Compound	Symmetry	System	Method	Remark	Isotropic hyperfine parameter a for ⁴⁷Ti [MHz]
tetragonal SrTiO3	I4/mcm	Mo on Ti's site, charge -1, spin 3/2, about C4h symmetry, nucleus: Ti with 6 O at 1.88 to 1.99 Å, 3.9 Å from the atom with the most spin, mean of 6 alike	HSE06	hardly checked against measurements for such a metal; much of the isotropic part may be the PAW potential's error; some of the distortion may be the host's own; the orbital term is left out, and may be large	1.73